Calculated properties

YAgZn in P6₃/mmc, No. 194 was studied in DFT (r2SCAN), where its number of electrons in occupied 4d states per Y atom equals 2.3, its centroid of the occupied Y 4d PDOS (E_F = 0) equals -1.97 eV, its number of electrons in occupied 4d states per Ag atom equals 9.8, its centroid of the occupied Ag 4d PDOS (E_F = 0) equals -5.20 eV, its number of electrons in occupied 3d states per Zn atom equals 10 and its centroid of the occupied Zn 3d PDOS (E_F = 0) equals -7.31 eV.

Ni₄Pt₃ in Immm, No. 71 was studied in hybrid DFT (HSE06), where its calculated energy gap equals 0.00 eV.

Within hybrid DFT (HSE06), HgAs in R3̄m, No. 166 is found to have a calculated energy gap of 0.49 eV.

Within DFT (r2SCAN), Cu6GeWS8 in P63mc is found to have a number of electrons in occupied 3d states per Cu atom of 9.7, a Cu 3d-band center vs. VBM (occupied states) of -2.31 eV, a number of electrons in occupied 4s states per Ge atom of 1.3, a Ge 4s-band center vs. VBM (occupied states) of -10.53 eV, a number of electrons in occupied 4p states per Ge atom of 2.1 and a number of electrons in occupied 5d states per W atom of 4.9.

Within DFT (r2SCAN), Sr₄Nb₂O₉ in P6₃/m, No. 176 is found to have an electric field gradient V_zz at Nb of 8.34 ×10²¹ V/m², a Nb quadrupolar asymmetry parameter η_Q of 0.00, a Nb quadrupolar coupling constant C_Q (absolute value) of 64.6 MHz and a frequency of the uppermost Nb NQR line of 10.8 MHz.

Within DFT (r2SCAN), TiMoZn₆ in P4/mmm, No. 123 is found to have a mean Ti Bader volume of 10.9 Å^3, a mean Mo Bader volume of 16.6 Å^3 and a mean Zn Bader volume of 14.4 Å^3.

Within r²SCAN+rVV10, Ba₂ScSb₂ in Ibam, No. 72 is found to have a volume per atom of 38.1 Å³/atom.

Li₂CuRhF₈ in Cmmm, No. 65 was studied in r²SCAN+U, where its volume per atom equals 11.0 Å³/atom.